Calculated properties

r²SCAN predicts that rhombohedral Mg1 Pd4 Sc2 Sn1 (R-3m, rhombohedral) has a zz component of the Sc electric-field-gradient tensor in its principal axis system of -0.08 ×10²¹ V/m², an asymmetry parameter of the electric field gradient at Sc of 0.00, a magnitude of the Sc quadrupole coupling constant of 0.435 MHz, a highest ν_NQR(Sc) of 0.093 MHz, a zz component of the Mg electric-field-gradient tensor in its principal axis system of 0.02 ×10²¹ V/m² and a zz component of the Sn electric-field-gradient tensor in its principal axis system of 0.93 ×10²¹ V/m².

r²SCAN+U gives monoclinic Co3 O16 P4 V1 (Pm, monoclinic) a b-axis electron effective mass of 4.1 m_e and an effective mass of electrons at an angle of 9° to the crystallographic a axis of 20 m_e.

r²SCAN predicts that tetragonal Cr1 Mo4 Ta5 (P4/mmm, tetragonal) has an interband ε_2 at 0.5 eV of 73, an interband ε_2 at 0.75 eV of 36, an interband ε_2 at 1 eV of 32, an interband ε_2 at 1.25 eV of 29, an interband ε_2 at 1.5 eV of 18 and an interband ε_2 at 2 eV of 17.

r²SCAN gives tetragonal As2 Ba1 Pd1 Ti1 (I-4m2, tetragonal) a B/G of 2.25, a longitudinal wave velocity of 4.06 km s⁻¹, a shear-wave speed c_s of 2.15 km s⁻¹, a mean sound velocity v_m of 2.40 km s⁻¹, a θ_D of 251 K and a minimum lattice thermal conductivity κ_min of 0.57 W/(m K).